Calculated properties

Ta2S3 (No. 182), Hf-on-Ta substitution (site 1 of 3), 1 in 24; r2SCAN; substitution energy -1.18 eV
Ag3PS4 (No. 31), In-on-Ag substitution (site 1 of 2), 1 in 12; r2SCAN+D3(BJ) (remark: doubtful: it relaxed to a cell whose proportions differ from the given one's by over 8%); substitution energy 0.07 eV
ZnNi8Ir2(001) slab (No. 12), 10.9 Å film; optB88-vdW; D(E) averaged from about 0.2 eV below to about 0.2 eV above E_F 1.548 states/eV per atom; DOS spin polarization near E_F -23.64 %; max. atomic spin moment m_s 0.809 μ_B
NbCa2N3(100) slab (No. 15), 9.2 Å film; LDA; surface energy per unit area 1.47 J/m^2
IrSrBN (No. 129), P-on-N substitution, 1 in 8; PBEsol; substitution energy 1.91 eV
SnAg3Se4 (No. 121), Cd-on-Ag substitution (site 2 of 2), 1 in 12; PBEsol; substitution energy -1.23 eV
Au2Sc2Mg(100) slab (No. 127), 11.5 Å film; HSE06 (remark: doubtful: the cells may differ in a second way, such as a distortion that only some of them made, so their differences needn't come from the stated change); D(E) averaged from about 0.2 eV below to about 0.2 eV above E_F 0.535 states/eV per atom
Si8Se3S (Cm); r2SCAN+rVV10; ρ 3.046 g/cm^3; mean nearest-neighbor separation 2.278 Å; unit-cell parameter a 7.800 Å; cell parameter along the b axis 7.141 Å; unit-cell parameter c 9.858 Å; ∠(a, c) of the conventional cell 101.4 degrees
L21 AlCu2Ti, Ru-on-Ti substitution, 1 in 8; AM05; D(E) averaged from about 0.4 eV below to about 0.4 eV above E_F 0.546 states/eV per atom
SnSb2Te4 (No. 166), Na-on-Sn substitution, 1 in 4; PBEsol (remark: doubtful: it includes the strain energy of another functional's geometry); substitution energy -0.75 eV
In2AuAg3Ba3 (No. 8); PET-MAD-S 1.6 (machine-learned potential); atomic volume 30.1 Å³/atom
Pd12Sr (No. 71); r2SCAN; D(E) averaged from about 0.4 eV below to about 0.4 eV above E_F 1.306 states/eV per atom
HfZrBi (I4mm), (110) surface, 7.9 Å film; r2SCAN; mean nearest-neighbor separation 3.039 Å; film thickness t from the outermost nuclear positions 6.006 Å; shortest interatomic distance 2.981 Å
ZnCd2S2Se (No. 8); B1WC; theoretical widest DOS gap near the Fermi level E_F 1.768 eV; theoretical electronic gap between occupied and empty levels 1.768 eV
TiIrGe (P-62c), Nb substituting for Ti, 1 in 12; PBEsol; D(E) averaged from about 0.4 eV below to about 0.4 eV above E_F 0.457 states/eV per atom
Pt3SnS5Te3 (No. 1), Se-on-Te substitution (site 3 of 3), 1 in 6; rVV10; D(E) averaged from about 0.4 eV below to about 0.4 eV above E_F 0.223 states/eV per atom
ordered Sr0.125Ca0.875 (No. 225), Ba-on-Sr substitution, 1 in 4; r2SCAN; unit-cell parameter a 11.29 Å; average of the 12 shortest interatomic distances from the doping site 4.026 Å; change in average atomic volume 0.511 %
GaPdCoTi (No. 119); PBEsol; D(E) averaged from about 0.4 eV below to about 0.4 eV above E_F 0.599 states/eV per atom
TaZr2Ge6 (No. 21); r2SCAN; ρ 8.522 g/cm^3; mean nearest-neighbor separation 2.715 Å; unit-cell parameter a 5.066 Å; cell parameter along the b axis 8.833 Å; unit-cell parameter c 6.960 Å; mean separation ⟨d⟩ between zirconium and its 10 closest neighbors 2.869 Å
MoTa2Zr2C5 (No. 12), neutral Mo antisite on the Ta site, 30-atom cell, from the pure elements; PBEsol; formation energy E_f 1.50 eV
LaNiCuSi2 (P4/nmm); r2SCAN; unit-cell parameter a 4.114 Å; unit-cell parameter c 9.756 Å; ρ 6.383 g/cm^3; mean nearest-neighbor separation 2.537 Å; shortest interatomic distance 2.350 Å
Al2AuTi3(010) slab (No. 65), 5.9 Å film; MS-PBEl; work function Φ 3.91 eV
Mn2YbGe2(100) slab (No. 139), 7.8 Å film; PBEsol (remark: doubtful); D(E) averaged from about 0.2 eV below to about 0.2 eV above E_F 1.207 states/eV per atom
SnPb7S6Se2 (No. 2), neutral O interstitial defect, 32-atom cell; HISS; theoretical widest DOS gap near the Fermi level E_F 0.862 eV; theoretical electronic gap between occupied and empty levels 0.862 eV